Computed values

r2SCAN meta-GGA predicts that Ba2NiZn4 (space group I4/mmm) has a distance between the nearest nickel and zinc atoms of 2.27 Å and a distance between the nearest barium and zinc atoms of 3.34 Å.
r2SCAN meta-GGA predicts that Ca<sub>2</sub>YAg (space group P4mm, No. 99) has a distance between the nearest yttrium and silver atoms of 3.06 Å, a distance between the nearest calcium and silver atoms of 3.25 Å and a shortest Ca–Ca bond length of 3.70 Å.
r2SCAN meta-GGA gives CeAu4Cd2 (space group I4/mmm) a shortest Cd–Cd bond length of 2.79 Å, a shortest Au–Au bond length of 2.81 Å and a distance between the nearest cerium and gold atoms of 3.09 Å.
r2SCAN+rVV10 predicts that Sr<sub>6</sub>Bi<sub>3</sub>As (space group P2<sub>1</sub>/c, No. 14) has a distance between the nearest strontium and arsenic atoms of 3.04 Å and a distance between the nearest strontium and bismuth atoms of 3.25 Å.
r2SCAN meta-GGA predicts that Ti<sub>2</sub>Mn<sub>3</sub>Fe (space group P6<sub>3</sub>/mmc, No. 194) has a shortest Mn–Mn bond length of 2.36 Å, a distance between the nearest manganese and iron atoms of 2.42 Å and a distance between the nearest titanium and manganese atoms of 2.81 Å.
r2SCAN+rVV10 predicts that AgCuSn2Se4 (space group Fmm2) has a distance between the nearest copper and selenium atoms of 2.40 Å, a distance between the nearest silver and selenium atoms of 2.64 Å and a distance between the nearest tin and selenium atoms of 2.66 Å.
r2SCAN+rVV10 gives Li3LuBr6 (space group C2/c) a distance between the nearest lithium and bromine atoms of 2.69 Å and a distance between the nearest lutetium and bromine atoms of 2.73 Å.
r2SCAN+rVV10 predicts that FrYbCoSe<sub>3</sub> (space group Cmcm, No. 63) has a distance between the nearest cobalt and selenium atoms of 2.38 Å, a distance between the nearest ytterbium and selenium atoms of 2.81 Å and a distance between the nearest francium and selenium atoms of 3.67 Å.
r2SCAN+rVV10 gives K3LaPu2Se6 (space group C2/m) a distance between the nearest plutonium and selenium atoms of 2.95 Å, a distance between the nearest lanthanum and selenium atoms of 3.01 Å and a distance between the nearest potassium and selenium atoms of 3.27 Å.
r2SCAN meta-GGA gives MgZr<sub>2</sub>Ga<sub>2</sub> (space group P4/mbm, No. 127) a shortest Ga–Ga bond length of 2.47 Å, a distance between the nearest zirconium and gallium atoms of 2.77 Å and a distance between the nearest magnesium and gallium atoms of 2.81 Å.
r2SCAN meta-GGA gives CaPt2Sn4 (space group Pnma) a distance between the nearest platinum and tin atoms of 2.73 Å and a distance between the nearest calcium and tin atoms of 3.21 Å.
r2SCAN meta-GGA gives Ti<sub>6</sub>O (space group P-31c, No. 163) a distance between the nearest titanium and oxygen atoms of 2.09 Å.
r2SCAN meta-GGA predicts that TiFeCo<sub>2</sub>Ir<sub>2</sub>Ga<sub>2</sub> (space group P-4m2, No. 115) has a distance between the nearest cobalt and gallium atoms of 2.54 Å, a distance between the nearest iron and cobalt atoms of 2.54 Å, a distance between the nearest iron and iridium atoms of 2.57 Å, a distance between the nearest iridium and gallium atoms of 2.57 Å and a distance between the nearest titanium and iridium atoms of 2.58 Å.
r2SCAN+rVV10 gives Cs<sub>2</sub>Ce<sub>2</sub>TeS<sub>3</sub> (space group P3m1, No. 156) a distance between the nearest cerium and sulfur atoms of 2.89 Å, a distance between the nearest cerium and tellurium atoms of 3.17 Å and a distance between the nearest cesium and sulfur atoms of 3.52 Å.
r2SCAN meta-GGA gives WCo<sub>2</sub>Ru (space group P4/mmm, No. 123) a distance between the nearest cobalt and ruthenium atoms of 2.60 Å and a distance between the nearest tungsten and cobalt atoms of 2.60 Å.
r2SCAN meta-GGA gives Sr2Zn6Ge3 (space group P-62m) a shortest Zn–Zn bond length of 2.48 Å, a distance between the nearest zinc and germanium atoms of 2.52 Å and a distance between the nearest strontium and germanium atoms of 3.25 Å.
r2SCAN meta-GGA gives LiAg<sub>2</sub>InCl<sub>6</sub> (space group R3, No. 146) a distance between the nearest lithium and chlorine atoms of 2.51 Å, a distance between the nearest indium and chlorine atoms of 2.53 Å and a distance between the nearest silver and chlorine atoms of 2.61 Å.
r2SCAN+rVV10 gives Ca<sub>2</sub>PdAl (space group R3m, No. 160) a distance between the nearest palladium and aluminum atoms of 2.47 Å, a distance between the nearest calcium and palladium atoms of 3.16 Å and a distance between the nearest calcium and aluminum atoms of 3.17 Å.
r2SCAN meta-GGA gives Pd<sub>2</sub>Au<sub>13</sub> (space group P-1, No. 2) a shortest Au–Au bond length of 2.86 Å and a distance between the nearest palladium and gold atoms of 2.86 Å.
r2SCAN meta-GGA gives BaAg<sub>6</sub>In<sub>12</sub> (space group R-3m, No. 166) a distance between the nearest silver and indium atoms of 2.80 Å and a distance between the nearest barium and indium atoms of 3.65 Å.
r2SCAN+rVV10 gives K<sub>2</sub>NaUTe<sub>4</sub> (space group P2/m, No. 10) a distance between the nearest uranium and tellurium atoms of 2.93 Å, a distance between the nearest sodium and tellurium atoms of 3.17 Å and a distance between the nearest potassium and tellurium atoms of 3.41 Å.
r2SCAN meta-GGA predicts that BaZnAlF7 (space group P21/c) has a distance between the nearest aluminum and fluorine atoms of 1.78 Å, a distance between the nearest zinc and fluorine atoms of 1.98 Å and a distance between the nearest barium and fluorine atoms of 2.58 Å.
r2SCAN+rVV10 gives C<sub>6</sub>H<sub>9</sub>Cl<sub>3</sub>N<sub>2</sub>O<sub>5</sub>Sn (space group P-1, No. 2) a distance between the nearest tin and chlorine atoms of 2.37 Å.
r2SCAN+rVV10 predicts that Tl<sub>4</sub>SbBr<sub>7</sub> (space group C2/m, No. 12) has a distance between the nearest antimony and bromine atoms of 2.75 Å and a distance between the nearest thallium and bromine atoms of 3.15 Å.
r2SCAN meta-GGA predicts that Sr2CaTi3O9 (space group Pm) has a distance between the nearest titanium and oxygen atoms of 1.86 Å, a distance between the nearest calcium and oxygen atoms of 2.41 Å and a distance between the nearest strontium and oxygen atoms of 2.48 Å.
r2SCAN meta-GGA predicts that La<sub>2</sub>NbIr<sub>3</sub>Ge<sub>4</sub> (space group P-4m2, No. 115) has a distance between the nearest iridium and germanium atoms of 2.49 Å, a distance between the nearest niobium and germanium atoms of 2.63 Å and a distance between the nearest lanthanum and germanium atoms of 3.25 Å.
r2SCAN+rVV10 predicts that Na<sub>2</sub>InCl<sub>5</sub> (space group Cmcm, No. 63) has a distance between the nearest indium and chlorine atoms of 2.44 Å and a distance between the nearest sodium and chlorine atoms of 2.71 Å.
r2SCAN meta-GGA predicts that LaMg5Ag2 (space group Immm) has a distance between the nearest magnesium and silver atoms of 2.75 Å and a distance between the nearest lanthanum and silver atoms of 3.34 Å.
r2SCAN meta-GGA gives Mg2CuGa (space group Cmcm) a distance between the nearest copper and gallium atoms of 2.44 Å and a distance between the nearest magnesium and gallium atoms of 2.72 Å.
r2SCAN meta-GGA gives BaPtGe (space group Pnma, No. 62) a distance between the nearest platinum and germanium atoms of 2.43 Å and a distance between the nearest barium and platinum atoms of 3.31 Å.
r2SCAN meta-GGA predicts that LaFeGeN (space group P4/nmm, No. 129) has a distance between the nearest germanium and nitrogen atoms of 1.92 Å, a distance between the nearest iron and germanium atoms of 2.41 Å and a distance between the nearest lanthanum and nitrogen atoms of 2.44 Å.
r2SCAN meta-GGA gives NdPt5 (space group P6/mmm) a shortest Pt–Pt bond length of 2.69 Å and a distance between the nearest neodymium and platinum atoms of 3.10 Å.